trigonal RbYPuCl6 (space group P-31c) was studied in r2SCAN+U, where its computed bandgap equals 1.0 eV.
tetragonal Ba2CuWO6 (space group I4/mmm) was studied in HSE06, where its computed bandgap equals 3.7 eV.
trigonal ytterbium oxyselenide (space group P-3m1) was studied in HSE06, where its computed bandgap equals 1.5 eV.
Within HSE06, tetragonal LaScRuGe2 (space group I-4m2) is found to have a computed bandgap of 0.0 eV.
Within HSE06, orthorhombic Cu3ScO6 (space group Cmmm) is found to have a computed bandgap of 1.8 eV.
Within r2SCAN, SrCa3Au4 (space group P4/mmm) is found to have a computed bandgap of 0.0 eV.
tetragonal Y3PdZn2 (space group P4/mmm) was studied in r2SCAN, where its computed bandgap equals 0.0 eV.
triclinic C8H8Ag2N4O5S (space group P-1) was studied in HSE06, where its computed bandgap equals 2.5 eV.
Within HSE06, monoclinic C5H12ClN (space group P21/c) is found to have a computed bandgap of 5.9 eV.
C16H16Br2O4S2 (space group C2/c) was studied in HSE06, where its computed bandgap equals 4.6 eV.
triclinic Ba2GaF8 (space group P-1) was studied in HSE06, where its computed bandgap equals 0.0 eV.
trigonal Ra3Fe2AmO9 (space group P-3m1) was studied in HSE06, where its computed bandgap equals 1.9 eV.